Computed values

According to the study of adsorption in HSE06+D4 (starting from r2SCAN+rVV10's structures), the Cu2ReCl6(0001) surface [R-3, rhombohedral] (slab: large) has a CO adsorption energy (HSE06+D4) of -0.58 eV.
At the the study of adsorption in HSE06+D4 (starting from r2SCAN+rVV10's structures) level, the MgBeTe2(1 0 2) surface [I-42d, tetragonal] (slab: large) shows a CO adsorption energy (HSE06+D4) of -0.83 eV.
At the the study of adsorption in HSE06+D4 (starting from r2SCAN+rVV10's structures) level, the SrCa2GeI2(0 1 0) surface [Fddd, orthorhombic] (slab: large) shows a CO adsorption energy (HSE06+D4) of -0.78 eV.
According to the study of adsorption in HSE06+D4 (starting from r2SCAN+rVV10's structures), the Ac2MgTiS6(0 1 0) surface [P2_1/c, monoclinic] (slab: large) has a CO adsorption energy (HSE06+D4) of -0.65 eV.